DFT results

Calculations on LaYRu4P4 in P4/mmm with DFT-r2SCAN yield a permittivity at 633 nm (ε1) of 7.0 and a permittivity at 633 nm (ε2) of 12. Calculations on Pd3Bi2 in Ibam with DFT-r2SCAN yield a permittivity at 633 nm (ε1) of -7.1 and a permittivity at 633 nm (ε2) of 20. Calculations on Y2B5 in C2/c with DFT-r2SCAN yield a permittivity at 633 nm (ε1) of 4.3 and a permittivity at 633 nm (ε2) of 13. Calculations on YRhPtZn in F-43m with DFT-r2SCAN yield a permittivity at 633 nm (ε1) of -5.2 and a permittivity at 633 nm (ε2) of 16. Calculations on TiPd15Sn4 in P4/mmm with DFT-r2SCAN yield a permittivity at 633 nm (ε1) of -8.0 and a permittivity at 633 nm (ε2) of 37. Calculations on ZrRuB4 in Pbam with DFT-r2SCAN yield a permittivity at 633 nm (ε1) of 4.3 and a permittivity at 633 nm (ε2) of 20. Calculations on Ba2In4Sn3Ge in P-4m2 with DFT-r2SCAN yield a permittivity at 633 nm (ε1) of 4.5 and a permittivity at 633 nm (ε2) of 25. Calculations on Sr3Ag2Sn3 in Cmcm with DFT-r2SCAN yield a permittivity at 633 nm (ε1) of 4.1 and a permittivity at 633 nm (ε2) of 17. Calculations on Ru3Rh3Pt in P63/m with DFT-r2SCAN yield a permittivity at 633 nm (ε1) of -16 and a permittivity at 633 nm (ε2) of 46. With DFT-r2SCAN, we obtain for SrAl2Ge2 in I4/mmm a permittivity at 633 nm (ε1) of 22 and a permittivity at 633 nm (ε2) of 12. Calculations on Ca2LaZn4Si4 in Immm with DFT-r2SCAN yield a permittivity at 633 nm (ε1) of 8.9 and a permittivity at 633 nm (ε2) of 15. Calculations on La2MgSb4 in P-4m2 with r2SCAN+rVV10 yield a permittivity at 633 nm (ε1) of 8.7 and a permittivity at 633 nm (ε2) of 9.4. With DFT-r2SCAN, we obtain for SrLaPd2Ge4 in Amm2 a permittivity at 633 nm (ε1) of -0.60 and a permittivity at 633 nm (ε2) of 13. Calculations on Ir4Sn3Si in Pm with DFT-r2SCAN yield a permittivity at 633 nm (ε1) of -2.4 and a permittivity at 633 nm (ε2) of 17. With DFT-r2SCAN, we obtain for AlB2-type YbB2 a permittivity at 633 nm (ε1) of -2.3 and a permittivity at 633 nm (ε2) of 8.3. Calculations on Nb4MoRh in P2/m with DFT-r2SCAN yield a permittivity at 633 nm (ε1) of -13 and a permittivity at 633 nm (ε2) of 34. Calculations on La2ScZrAs4 in P2/m with DFT-r2SCAN yield a permittivity at 633 nm (ε1) of 11 and a permittivity at 633 nm (ε2) of 12. With DFT-r2SCAN, we obtain for AcOs2Si2 in I4/mmm a permittivity at 633 nm (ε1) of 5.5 and a permittivity at 633 nm (ε2) of 9.3. With DFT-r2SCAN, we obtain for MgPtZn2 in Fm-3m a permittivity at 633 nm (ε1) of -12 and a permittivity at 633 nm (ε2) of 2.9. With DFT-r2SCAN, we obtain for LaPt2Zn9 in I41/amd a permittivity at 633 nm (ε1) of -8.9 and a permittivity at 633 nm (ε2) of 23. Calculations on HfIr2Au in P4/mmm with DFT-r2SCAN yield a permittivity at 633 nm (ε1) of 16 and a permittivity at 633 nm (ε2) of 22. Calculations on LaOsSi3 in I4mm with DFT-r2SCAN yield a permittivity at 633 nm (ε1) of 2.9 and a permittivity at 633 nm (ε2) of 27. Calculations on Hf2Ti2C3 in C2/m with DFT-r2SCAN yield a permittivity at 633 nm (ε1) of 6.2 and a permittivity at 633 nm (ε2) of 14. With DFT-r2SCAN, we obtain for LaYAgAl in F-43m a permittivity at 633 nm (ε1) of 0.75 and a permittivity at 633 nm (ε2) of 17.